Relaxed structures from a DFT study of Pd at the coincidence interface of Cu(111) with Ta-terminated rock-salt TaN(111)

They can include metastable forms and reference structures, such as a clean host or a free molecule. Learned potentials proposed many of the starting structures, and made any amorphous part.

A periodic cell (Cu90N27PdTa36), relaxed in r2SCAN with the first 31 atoms held:
154
Lattice="8.849 2.1896 0 -6.3207 6.5687 0 -0.1344 -0.0832 24.7872" pbc="T T T"
N 7.215 2.768 20.003
N 2.068 4.055 20.027
N 5.17 4.877 20.002
N -0.067 6.263 20.035
N 3.069 7.155 19.972
N 1.239 1.227 20.11
N 4.241 1.917 20.127
N -2.952 5.534 20.111
N -0.879 3.367 20.163
Ta 1.726 5.855 21.244
Ta 2.958 0.715 21.276
Ta 5.993 1.456 21.348
Ta 3.802 3.659 21.331
Ta 0.859 2.966 21.392
Ta -4.254 4.325 21.374
Ta -1.238 5.134 21.383
Ta -6.3 6.526 21.372
Ta -2.135 2.138 21.494
Cu 2.815 2.217 23.488
Cu 1.881 4.418 23.471
Cu -4.516 6.466 23.514
Cu 0.386 6.465 23.469
Cu 2.893 6.743 23.49
Cu -1.986 6.762 23.5
Cu 0.352 1.827 23.629
Cu 7.64 2.165 23.6
Cu 5.226 2.514 23.591
Cu -0.539 4.129 23.614
Cu -2.955 4.54 23.603
Cu 4.375 4.782 23.573
Cu -2.065 2.259 23.967
Cu 3.16 3.788 0.806
Cu -0.686 5.916 0.814
Cu 1.845 5.957 0.796
Cu 3.069 8.183 0.818
Cu 1.872 1.549 0.889
Cu 4.341 1.587 0.879
Cu 0.668 3.698 0.903
Cu -3.186 5.995 0.889
Cu 4.397 6.062 0.878
Cu 0.482 8.115 0.89
Cu -0.679 1.531 1.034
Cu -1.904 3.811 1.036
Cu 5.597 3.794 1.015
Cu 0.581 5.226 2.903
Cu 3.106 5.232 2.893
Cu 1.839 7.414 2.899
Cu 0.607 0.838 2.993
Cu 3.11 0.849 2.994
Cu -0.658 3.039 3.007
Cu 1.873 3.03 2.959
Cu 4.351 3.027 2.983
Cu 6.886 3.016 3.003
Cu -4.484 5.253 2.951
Cu -1.951 5.257 2.997
Cu 5.622 5.251 3.002
Cu -0.706 7.398 2.955
Cu -1.953 2.303 5.023
Cu 0.594 2.301 5.042
Cu 5.621 2.289 5.033
Cu 8.168 2.285 5.014
Cu -3.227 4.511 5.041
Cu -0.682 4.505 5.022
Cu 1.841 4.501 4.986
Cu 4.35 4.499 5.013
Cu 0.576 6.673 4.99
Cu 3.096 6.683 4.988
Cu 3.103 2.3 5.07
Cu -4.476 6.684 5.077
Cu -1.957 6.686 5.075
Cu -0.681 1.547 7.049
Cu 5.603 3.761 7.042
Cu 4.363 1.565 7.149
Cu -1.955 3.774 7.053
Cu 0.594 3.781 7.062
Cu 3.072 3.777 7.093
Cu -5.746 5.928 7.111
Cu -0.678 5.956 7.107
Cu 1.835 5.95 7.078
Cu 4.334 5.962 7.071
Cu 0.574 8.106 7.057
Cu 1.838 1.573 7.161
Cu -3.224 5.951 7.166
Cu -0.642 3.02 9.014
Cu 6.85 2.984 9.015
Cu 5.601 5.252 9.039
Cu 4.27 3.089 9.12
Cu 0.556 0.756 9.174
Cu 1.788 3.029 9.239
Cu -1.879 5.232 9.171
Cu 0.604 5.225 9.194
Cu 3.077 5.244 9.204
Cu -0.686 7.422 9.22
Cu 1.819 7.372 9.181
Cu 3.099 0.839 9.26
Cu -4.461 5.179 9.253
Cu -1.922 2.309 10.848
Cu 7.889 2.219 11.2
Cu -0.439 4.247 11.242
Cu 0.465 1.999 11.272
Pd 5.402 2.555 11.313
Cu -2.856 4.534 11.269
Cu 4.454 4.891 11.288
Cu -4.427 6.547 11.347
Cu -1.909 6.735 11.349
Cu 2.896 2.296 11.358
Cu 1.973 4.51 11.383
Cu 0.496 6.572 11.38
Cu 3 6.803 11.392
Ta -1.951 2.362 13.324
Ta 0.217 0.168 13.464
Ta 3.102 0.874 13.549
Ta 1.016 3.071 13.534
Ta 3.893 3.71 13.53
Ta -4.093 4.547 13.493
Ta -1.143 5.26 13.521
Ta 5.997 1.507 13.553
Ta 1.811 5.944 13.677
N 5.687 3.341 14.648
N 1.45 7.806 14.71
N -0.339 1.832 14.755
N -2.401 3.971 14.76
N 3.642 5.481 14.767
N -4.497 6.201 14.817
N 2.622 2.492 14.945
N 0.399 4.63 14.915
N -1.616 6.889 14.948
Ta 2.245 4.331 15.985
Ta 0.221 6.482 16.013
Ta 7.242 2.8 16.141
Ta 5.238 4.919 16.145
Ta 3.037 7.154 16.14
Ta 1.237 1.198 16.19
Ta 4.471 2.167 16.156
Ta -0.879 3.366 16.207
Ta -2.946 5.565 16.201
N 3.102 0.872 17.187
N 1.018 3.05 17.266
N -1.105 5.269 17.262
N 3.757 3.787 17.437
N 1.736 5.869 17.504
N -0.29 7.969 17.485
N -0.029 -0.03 17.603
N -4.236 4.334 17.578
N -2.107 2.149 17.677
Ta -0.27 1.84 18.713
Ta 2.551 2.361 18.701
Ta 5.396 3.088 18.708
Ta -2.372 4.008 18.706
Ta 0.35 4.538 18.705
Ta -4.468 6.222 18.663
Ta -1.758 6.8 18.707
Ta 3.379 5.322 18.883
Ta 1.252 7.529 18.904

A periodic cell (Cu90N27PdTa36), relaxed in r2SCAN with the first 31 atoms held:
154
Lattice="8.849 2.1896 0 -6.3207 6.5687 0 -0.1344 -0.0832 24.7872" pbc="T T T"
N 7.215 2.768 20.003
N 2.068 4.055 20.027
N 5.17 4.877 20.002
N -0.067 6.263 20.035
N 3.069 7.155 19.972
N 1.239 1.227 20.11
N 4.241 1.917 20.127
N -2.952 5.534 20.111
N -0.879 3.367 20.163
Ta 1.726 5.855 21.244
Ta 2.958 0.715 21.276
Ta 5.993 1.456 21.348
Ta 3.802 3.659 21.331
Ta 0.859 2.966 21.392
Ta -4.254 4.325 21.374
Ta -1.238 5.134 21.383
Ta -6.3 6.526 21.372
Ta -2.135 2.138 21.494
Cu 2.815 2.217 23.488
Cu 1.881 4.418 23.471
Cu -4.516 6.466 23.514
Cu 0.386 6.465 23.469
Cu 2.893 6.743 23.49
Cu -1.986 6.762 23.5
Cu 0.352 1.827 23.629
Cu 7.64 2.165 23.6
Cu 5.226 2.514 23.591
Cu -0.539 4.129 23.614
Cu -2.955 4.54 23.603
Cu 4.375 4.782 23.573
Cu -2.065 2.259 23.967
Cu 3.163 3.787 0.807
Cu -0.682 5.916 0.817
Cu -5.776 5.994 0.818
Cu 1.848 5.957 0.797
Cu 1.875 1.55 0.889
Cu 4.345 1.587 0.879
Cu 0.672 3.698 0.904
Cu -3.182 5.995 0.889
Cu 4.4 6.061 0.878
Cu 0.486 8.114 0.892
Cu -0.676 1.532 1.034
Cu -1.9 3.811 1.036
Cu 5.6 3.793 1.017
Cu 0.588 5.225 2.906
Cu 3.111 5.231 2.894
Cu -4.478 5.252 2.95
Cu 1.845 7.414 2.898
Cu 0.612 0.839 2.992
Cu 3.118 0.849 2.994
Cu -0.652 3.038 3.01
Cu 1.88 3.029 2.962
Cu 4.356 3.025 2.985
Cu 6.892 3.016 3.003
Cu 5.627 5.249 3.002
Cu -1.944 5.256 2.999
Cu -0.699 7.398 2.956
Cu -1.946 2.303 5.025
Cu 0.602 2.301 5.045
Cu 5.628 2.289 5.035
Cu 8.175 2.286 5.012
Cu -3.217 4.509 5.039
Cu -0.671 4.505 5.028
Cu 1.852 4.496 4.994
Cu 4.355 4.496 5.014
Cu 0.587 6.671 4.99
Cu 3.103 6.682 4.986
Cu 3.112 2.296 5.078
Cu -4.468 6.682 5.071
Cu -1.944 6.686 5.077
Cu -0.675 1.546 7.049
Cu 5.609 3.763 7.045
Cu -1.94 3.776 7.055
Cu 0.605 3.774 7.075
Cu 3.089 3.765 7.114
Cu -5.74 5.929 7.103
Cu 1.845 5.943 7.08
Cu -0.663 5.956 7.118
Cu 4.343 5.96 7.062
Cu 0.58 8.103 7.05
Cu 1.845 1.565 7.163
Cu 4.378 1.566 7.159
Cu -3.208 5.951 7.152
Cu -0.64 3.006 9.03
Cu 6.853 2.971 9.006
Cu 5.612 5.265 9.03
Cu 0.548 0.75 9.184
Cu 1.802 3.011 9.245
Cu 4.313 3.076 9.17
Cu -4.446 5.2 9.207
Cu -1.869 5.234 9.18
Cu 0.614 5.211 9.211
Cu 3.09 5.23 9.196
Cu -0.676 7.425 9.247
Cu 1.812 7.375 9.164
Cu 3.113 0.84 9.25
Cu -1.959 2.247 10.841
Cu 7.782 2.211 11.248
Cu -0.49 4.222 11.244
Cu 0.454 1.989 11.277
Cu 5.4 2.483 11.268
Cu -2.907 4.5 11.252
Cu 4.493 4.71 11.251
Cu -4.379 6.612 11.336
Cu 2.974 2.309 11.353
Cu 1.931 4.448 11.388
Cu 0.463 6.536 11.398
Cu -1.902 6.752 11.362
Pd 3.053 6.765 11.409
Ta -1.943 2.361 13.311
Ta 0.217 0.191 13.476
Ta 1.01 3.065 13.54
Ta 3.896 3.704 13.527
Ta -4.076 4.551 13.515
Ta -1.151 5.26 13.52
Ta 3.099 0.878 13.563
Ta 5.991 1.514 13.55
Ta 1.783 5.93 13.697
N 5.691 3.348 14.649
N 3.644 5.473 14.745
N 1.45 7.808 14.698
N -0.351 1.837 14.766
N -2.392 3.96 14.769
N -4.496 6.2 14.823
N 0.396 4.63 14.924
N 2.62 2.495 14.951
N -1.623 6.886 14.95
Ta 2.251 4.332 15.99
Ta 0.211 6.49 16.009
Ta 7.237 2.791 16.135
Ta 5.224 4.921 16.141
Ta 3.037 7.144 16.127
Ta 1.239 1.202 16.187
Ta 4.471 2.168 16.154
Ta -0.872 3.374 16.221
Ta -2.944 5.562 16.207
N 3.102 0.871 17.192
N 1.026 3.049 17.273
N -1.104 5.276 17.268
N 3.755 3.783 17.446
N 1.733 5.872 17.502
N -0.292 7.969 17.489
N -0.025 -0.037 17.594
N -4.244 4.336 17.58
N -2.109 2.147 17.666
Ta -0.272 1.836 18.709
Ta 2.551 2.358 18.708
Ta 5.399 3.09 18.708
Ta -2.377 4.004 18.702
Ta 0.35 4.537 18.705
Ta -4.468 6.222 18.665
Ta -1.757 6.801 18.712
Ta 3.377 5.324 18.887
Ta 1.252 7.53 18.907

A periodic cell (Cu90N27PdTa36), relaxed in r2SCAN with the first 31 atoms held:
154
Lattice="8.849 2.1896 0 -6.3207 6.5687 0 -0.1344 -0.0832 24.7872" pbc="T T T"
N 7.215 2.768 20.003
N 2.068 4.055 20.027
N 5.17 4.877 20.002
N -0.067 6.263 20.035
N 3.069 7.155 19.972
N 1.239 1.227 20.11
N 4.241 1.917 20.127
N -2.952 5.534 20.111
N -0.879 3.367 20.163
Ta 1.726 5.855 21.244
Ta 2.958 0.715 21.276
Ta 5.993 1.456 21.348
Ta 3.802 3.659 21.331
Ta 0.859 2.966 21.392
Ta -4.254 4.325 21.374
Ta -1.238 5.134 21.383
Ta -6.3 6.526 21.372
Ta -2.135 2.138 21.494
Cu 2.815 2.217 23.488
Cu 1.881 4.418 23.471
Cu -4.516 6.466 23.514
Cu 0.386 6.465 23.469
Cu 2.893 6.743 23.49
Cu -1.986 6.762 23.5
Cu 0.352 1.827 23.629
Cu 7.64 2.165 23.6
Cu 5.226 2.514 23.591
Cu -0.539 4.129 23.614
Cu -2.955 4.54 23.603
Cu 4.375 4.782 23.573
Cu -2.065 2.259 23.967
Cu 3.035 3.775 0.823
Cu -0.796 5.891 0.804
Cu 1.73 5.943 0.798
Cu 2.963 8.174 0.818
Cu 1.761 1.54 0.907
Cu 4.221 1.575 0.859
Cu 0.543 3.681 0.939
Cu -3.299 5.972 0.897
Cu 4.268 6.041 0.882
Cu 0.361 8.106 0.857
Cu -0.787 1.512 1.05
Cu 5.478 3.79 0.988
Cu -2.032 3.788 1.05
Cu -4.68 5.234 2.942
Cu 0.39 5.207 2.922
Cu 2.904 5.21 2.903
Cu -0.894 7.38 2.925
Cu 1.64 7.404 2.882
Cu 0.413 0.821 3.016
Cu 2.921 0.83 2.993
Cu -0.852 3.013 3.039
Cu 1.677 3.005 2.999
Cu 4.157 3.005 2.965
Cu 6.687 3.001 2.988
Cu -2.138 5.233 3.001
Cu 5.424 5.223 2.995
Cu -2.224 2.27 5.035
Cu 5.353 2.262 5.017
Cu 7.887 2.271 5.012
Cu -3.49 4.48 5.015
Cu -0.943 4.474 5.049
Cu 1.569 4.466 5.029
Cu 4.079 4.461 5.004
Cu 0.308 6.659 4.984
Cu 2.818 6.664 4.964
Cu 0.321 2.273 5.094
Cu 2.837 2.27 5.09
Cu -4.746 6.66 5.064
Cu -2.216 6.666 5.059
Cu 5.273 3.703 7.049
Cu 3.985 5.933 7.009
Cu -1.03 1.516 7.103
Cu -2.29 3.723 7.051
Cu 2.747 3.727 7.136
Cu -3.557 5.93 7.095
Cu -1.011 5.93 7.092
Cu 1.475 5.923 7.071
Cu 0.229 8.092 7.077
Cu 2.731 8.112 7.068
Cu 1.498 1.531 7.189
Cu 4.033 1.544 7.159
Cu 0.231 3.726 7.151
Cu 5.155 5.175 8.971
Cu 6.451 2.933 9.116
Cu -4.928 5.221 9.06
Cu -2.313 5.168 9.069
Cu 2.617 5.228 9.138
Cu 0.155 0.754 9.239
Cu 2.758 0.827 9.245
Cu -1.15 2.903 9.161
Cu 3.924 3.041 9.247
Cu 0.129 5.164 9.224
Cu -1.079 7.353 9.219
Cu 1.399 7.359 9.192
Cu 1.382 2.986 9.265
Cu -3.68 4.425 10.89
Cu -1.242 4.163 11.249
Pd 5.974 4.276 11.239
Cu 0.027 2.08 11.341
Cu 4.883 2.051 11.342
Cu 7.5 2.247 11.324
Cu 3.558 4.721 11.281
Cu -2.282 6.379 11.302
Cu -4.706 6.663 11.287
Cu 2.68 6.932 11.317
Cu 2.53 2.385 11.386
Cu 1.193 4.466 11.371
Cu 0.141 6.597 11.381
Ta -4.018 4.608 13.345
Ta -1.772 2.371 13.449
Ta 0.232 0.173 13.466
Ta 3.15 0.884 13.529
Ta 3.948 3.668 13.546
Ta -1.018 5.28 13.547
Ta 6.092 1.568 13.587
Ta 1.059 3.056 13.57
Ta 1.883 5.942 13.61
N 3.718 5.521 14.635
N 5.736 3.388 14.65
N -2.361 4.01 14.732
N 1.546 7.765 14.747
N -4.448 6.191 14.79
N -0.238 1.799 14.851
N -1.587 6.883 14.931
N 2.661 2.492 14.957
N 0.504 4.643 14.958
Ta 2.362 4.355 16.007
Ta 0.242 6.506 16.008
Ta 4.504 2.162 16.125
Ta 5.225 4.961 16.125
Ta 3.118 7.103 16.127
Ta 1.32 1.196 16.235
Ta 7.25 2.798 16.152
Ta -0.831 3.382 16.23
Ta -2.928 5.534 16.178
N 3.174 0.854 17.197
N 1.062 3.071 17.263
N -1.079 5.277 17.263
N 3.806 3.757 17.473
N 1.754 5.873 17.503
N -0.28 7.972 17.483
N -4.202 4.336 17.627
N -6.338 6.527 17.569
N -2.109 2.156 17.655
Ta -0.265 1.838 18.703
Ta 2.552 2.342 18.706
Ta 5.433 3.077 18.727
Ta -2.351 4.009 18.708
Ta 0.37 4.538 18.713
Ta -4.467 6.228 18.662
Ta -1.74 6.792 18.716
Ta 3.385 5.325 18.893
Ta 1.262 7.526 18.897

A periodic cell (Cu90N27PdTa36), relaxed in r2SCAN with the first 31 atoms held:
154
Lattice="8.849 2.1896 0 -6.3207 6.5687 0 -0.1344 -0.0832 24.7872" pbc="T T T"
N 7.215 2.768 20.003
N 2.068 4.055 20.027
N 5.17 4.877 20.002
N -0.067 6.263 20.035
N 3.069 7.155 19.972
N 1.239 1.227 20.11
N 4.241 1.917 20.127
N -2.952 5.534 20.111
N -0.879 3.367 20.163
Ta 1.726 5.855 21.244
Ta 2.958 0.715 21.276
Ta 5.993 1.456 21.348
Ta 3.802 3.659 21.331
Ta 0.859 2.966 21.392
Ta -4.254 4.325 21.374
Ta -1.238 5.134 21.383
Ta -6.3 6.526 21.372
Ta -2.135 2.138 21.494
Cu 2.815 2.217 23.488
Cu 1.881 4.418 23.471
Cu -4.516 6.466 23.514
Cu 0.386 6.465 23.469
Cu 2.893 6.743 23.49
Cu -1.986 6.762 23.5
Cu 0.352 1.827 23.629
Cu 7.64 2.165 23.6
Cu 5.226 2.514 23.591
Cu -0.539 4.129 23.614
Cu -2.955 4.54 23.603
Cu 4.375 4.782 23.573
Cu -2.065 2.259 23.967
Cu 3.161 3.791 0.808
Cu -0.683 5.918 0.816
Cu 1.846 5.96 0.799
Cu 3.07 8.186 0.818
Cu 1.873 1.553 0.888
Cu 4.343 1.589 0.878
Cu 0.669 3.702 0.905
Cu -3.184 5.998 0.888
Cu 4.397 6.064 0.877
Cu 0.484 8.117 0.891
Cu -0.678 1.536 1.034
Cu -1.904 3.814 1.034
Cu 5.599 3.795 1.015
Cu 0.585 5.231 2.909
Cu 3.108 5.236 2.897
Cu -4.483 5.257 2.947
Cu 1.842 7.419 2.902
Cu 0.608 0.845 2.99
Cu 3.113 0.855 2.992
Cu -0.658 3.046 3.006
Cu 1.876 3.036 2.961
Cu 4.354 3.029 2.984
Cu 6.891 3.021 3.002
Cu -1.949 5.262 2.995
Cu 5.622 5.252 2.999
Cu -0.701 7.402 2.955
Cu -1.951 2.31 5.019
Cu 0.592 2.313 5.038
Cu 5.63 2.296 5.033
Cu 8.174 2.292 5.016
Cu -3.225 4.511 5.033
Cu -0.677 4.516 5.025
Cu 1.847 4.505 4.998
Cu 4.35 4.5 5.016
Cu 0.582 6.68 4.995
Cu 3.099 6.689 4.991
Cu 3.106 2.307 5.071
Cu -4.475 6.688 5.066
Cu -1.95 6.693 5.072
Cu -0.686 1.555 7.046
Cu -1.944 3.78 7.049
Cu 5.608 3.774 7.044
Cu 1.817 1.588 7.13
Cu 4.39 1.591 7.133
Cu 0.594 3.793 7.074
Cu 3.079 3.773 7.121
Cu -5.739 5.933 7.117
Cu -3.218 5.934 7.128
Cu -0.672 5.974 7.118
Cu 1.84 5.955 7.089
Cu 4.332 5.962 7.069
Cu 0.587 8.113 7.064
Cu -0.646 3.012 9.028
Cu 6.845 2.992 9.018
Cu 5.612 5.277 9.032
Cu 0.504 0.756 9.185
Pd 3.1 0.846 9.246
Cu 4.321 3.134 9.185
Cu -1.849 5.214 9.175
Cu 0.608 5.23 9.209
Cu 3.078 5.25 9.215
Cu 1.822 7.378 9.205
Cu 1.776 3.057 9.265
Cu -4.48 5.163 9.262
Cu -0.643 7.446 9.268
Cu -1.968 2.283 10.847
Cu 0.437 1.945 11.295
Cu 7.741 2.202 11.262
Cu 5.356 2.578 11.305
Cu -0.424 4.206 11.253
Cu -2.838 4.552 11.277
Cu 4.472 4.867 11.291
Cu 2.928 2.323 11.391
Cu 1.988 4.514 11.399
Cu -4.413 6.54 11.382
Cu 0.495 6.53 11.405
Cu -1.875 6.801 11.394
Cu 2.992 6.816 11.402
Ta -1.948 2.353 13.314
Ta 0.203 0.159 13.47
Ta 5.997 1.518 13.548
Ta 1.016 3.069 13.534
Ta 3.905 3.706 13.533
Ta -4.093 4.541 13.495
Ta -1.142 5.259 13.518
Ta 3.1 0.872 13.559
Ta 1.815 5.945 13.69
N 5.691 3.342 14.658
N 1.448 7.802 14.722
N -0.337 1.83 14.751
N -2.398 3.966 14.753
N 3.644 5.475 14.767
N -4.496 6.201 14.811
N 2.621 2.491 14.945
N 0.395 4.624 14.91
N -1.621 6.886 14.944
Ta 2.241 4.33 15.984
Ta 0.213 6.476 15.999
Ta 7.245 2.806 16.142
Ta 5.235 4.925 16.148
Ta 3.053 7.155 16.141
Ta 1.237 1.197 16.189
Ta 4.468 2.166 16.159
Ta -0.878 3.363 16.203
Ta -2.951 5.558 16.197
N 3.103 0.867 17.185
N 1.019 3.048 17.266
N -1.107 5.267 17.259
N 3.753 3.789 17.438
N 1.736 5.874 17.498
N -0.283 7.966 17.476
N -0.028 -0.032 17.602
N -4.234 4.333 17.588
N -2.109 2.152 17.678
Ta -0.271 1.84 18.713
Ta 2.552 2.359 18.702
Ta 5.397 3.085 18.701
Ta -2.369 4.009 18.708
Ta 0.35 4.538 18.702
Ta -4.468 6.222 18.665
Ta -1.754 6.8 18.705
Ta 3.379 5.321 18.887
Ta 1.249 7.53 18.905

A periodic cell (Cu90N27PdTa36), relaxed in r2SCAN with the first 31 atoms held:
154
Lattice="8.849 2.1896 0 -6.3207 6.5687 0 -0.1344 -0.0832 24.7872" pbc="T T T"
N 7.215 2.768 20.003
N 2.068 4.055 20.027
N 5.17 4.877 20.002
N -0.067 6.263 20.035
N 3.069 7.155 19.972
N 1.239 1.227 20.11
N 4.241 1.917 20.127
N -2.952 5.534 20.111
N -0.879 3.367 20.163
Ta 1.726 5.855 21.244
Ta 2.958 0.715 21.276
Ta 5.993 1.456 21.348
Ta 3.802 3.659 21.331
Ta 0.859 2.966 21.392
Ta -4.254 4.325 21.374
Ta -1.238 5.134 21.383
Ta -6.3 6.526 21.372
Ta -2.135 2.138 21.494
Cu 2.815 2.217 23.488
Cu 1.881 4.418 23.471
Cu -4.516 6.466 23.514
Cu 0.386 6.465 23.469
Cu 2.893 6.743 23.49
Cu -1.986 6.762 23.5
Cu 0.352 1.827 23.629
Cu 7.64 2.165 23.6
Cu 5.226 2.514 23.591
Cu -0.539 4.129 23.614
Cu -2.955 4.54 23.603
Cu 4.375 4.782 23.573
Cu -2.065 2.259 23.967
Cu 3.158 3.795 0.808
Cu -0.687 5.923 0.815
Cu -5.783 6.002 0.816
Cu 1.843 5.965 0.798
Cu 1.869 1.558 0.89
Cu 4.339 1.594 0.881
Cu 0.666 3.707 0.905
Cu -3.188 6.002 0.888
Cu 4.394 6.069 0.876
Cu 0.479 8.123 0.893
Cu -0.683 1.539 1.036
Cu -1.907 3.819 1.033
Cu 5.594 3.801 1.016
Cu 0.579 5.241 2.905
Cu 3.103 5.244 2.894
Cu -4.491 5.265 2.947
Cu 1.835 7.429 2.901
Cu 0.601 0.851 2.992
Cu 3.106 0.863 2.994
Cu 1.87 3.043 2.962
Cu 4.348 3.038 2.987
Cu 6.881 3.029 3.007
Cu -0.662 3.053 3.006
Cu -1.956 5.272 2.995
Cu 5.618 5.263 2.999
Cu -0.709 7.411 2.96
Cu -1.957 2.323 5.022
Cu 0.587 2.319 5.038
Cu 5.614 2.306 5.043
Cu 8.161 2.303 5.019
Cu -3.236 4.529 5.031
Cu -0.687 4.528 5.018
Cu 1.839 4.518 4.99
Cu 4.346 4.515 5.015
Cu 0.573 6.692 4.995
Cu 3.087 6.699 4.988
Cu 3.1 2.316 5.076
Cu -4.484 6.698 5.069
Cu -1.965 6.707 5.081
Cu -0.686 1.57 7.05
Cu -1.97 3.807 7.039
Cu 0.571 3.807 7.05
Cu 5.604 3.787 7.047
Cu 1.831 1.572 7.14
Cu 3.085 3.797 7.102
Cu -5.758 5.944 7.113
Cu -0.688 5.991 7.111
Cu 1.826 5.966 7.088
Cu 4.324 5.987 7.065
Cu 0.568 8.127 7.067
Cu 4.359 1.595 7.175
Cu -3.234 5.972 7.16
Cu -0.727 3.047 9.012
Cu 6.846 3.006 9.017
Cu 5.593 5.3 9.034
Cu 0.523 0.75 9.19
Cu 4.332 3.125 9.182
Cu -1.885 5.28 9.174
Cu 0.569 5.291 9.201
Cu 3.085 5.297 9.215
Cu 1.811 7.403 9.201
Cu 3.112 0.84 9.27
Pd 1.763 3.052 9.27
Cu -4.466 5.212 9.256
Cu -0.683 7.477 9.271
Cu -1.988 2.285 10.853
Cu -0.407 4.199 11.24
Cu 0.405 1.921 11.316
Cu 7.719 2.196 11.268
Cu 5.344 2.586 11.312
Cu -2.826 4.555 11.269
Cu 4.465 4.879 11.297
Cu 2.925 2.307 11.411
Cu 2.007 4.534 11.434
Cu 0.485 6.526 11.408
Cu -4.393 6.555 11.36
Cu -1.886 6.81 11.371
Cu 2.994 6.844 11.395
Ta -1.937 2.353 13.32
Ta 0.209 0.159 13.467
Ta 5.999 1.517 13.547
Ta 1.021 3.068 13.529
Ta 3.911 3.705 13.543
Ta -4.085 4.546 13.483
Ta -1.136 5.257 13.511
Ta 3.108 0.867 13.57
Ta 1.823 5.953 13.694
N 5.699 3.343 14.659
N 1.451 7.807 14.725
N -0.329 1.829 14.753
N -2.395 3.969 14.752
N 3.651 5.48 14.76
N -4.494 6.198 14.813
N 2.621 2.488 14.947
N 0.402 4.623 14.907
N -1.614 6.881 14.945
Ta 2.249 4.327 15.981
Ta 0.214 6.478 15.996
Ta 7.248 2.806 16.144
Ta 5.234 4.927 16.148
Ta 3.058 7.153 16.141
Ta 1.241 1.197 16.191
Ta 4.47 2.168 16.159
Ta -0.876 3.363 16.202
Ta -2.948 5.556 16.198
N 3.107 0.866 17.185
N 1.022 3.05 17.265
N -1.103 5.266 17.259
N 3.755 3.787 17.44
N 1.737 5.872 17.495
N -0.283 7.967 17.475
N -0.028 -0.033 17.602
N -4.232 4.333 17.591
N -2.109 2.153 17.677
Ta -0.271 1.841 18.713
Ta 2.552 2.358 18.702
Ta 5.4 3.085 18.703
Ta -2.367 4.009 18.708
Ta 0.352 4.538 18.703
Ta -4.468 6.223 18.665
Ta -1.754 6.8 18.706
Ta 3.379 5.321 18.887
Ta 1.251 7.529 18.904
